Simulation summary

platinum tin antimonide Pt₅SnSb (P4/mmm), Sb-site In, 1 out of 4 / LDA / substitution energy -0.27 eV
Co4NiCu (P-6), Pd substituting for Cu, 1 in 6 / PBEsol / substitution energy -0.06 eV